Compound	Symmetry	Case	Functional	Theoretical band gap [eV]
CaNaP	F4̄3m, no. 216	(110) slab, film thickness 4.7 Å	HSE06	1.80
BBiCaS₄	C2/m, no. 12	2D slab, 1 ML	HISS+SOC	3.25
CsKIn2F6	R3	-	DD-r²SCANH	5.68
tin sesquiselenide	P3̄m1, no. 164	2D slab, 2-layer-thick film	rev-vdW-DF2	0.00
CHfNNb	P3m1, no. 156	(112̄0) slab, film thickness 6.2 Å	HSE06	0.00
BaMnN₃	Cmcm, no. 63	(100) slab, film thickness 8.3 Å	HSE06	0.00
Zr4Pt4SnGeSi2	Pm	-	HSE06	1.54
Fe5Ir4	I4/mmm	(110) surface, 11.0 Å film	optPBE-vdW	0.00
Al₆IrNb₄Rh	P3̄m1, no. 164	-	HSE06	0.00
Mg₂Pd₃Pt	Cmmm, no. 65	(010) slab, film thickness 12.1 Å	r2SCAN	0.00
Ca2CrN3	P-1	-	HSE06	2.05
Rb₂SnTe₄Zn₂	C2/m, no. 12	-	HISS+SOC	1.12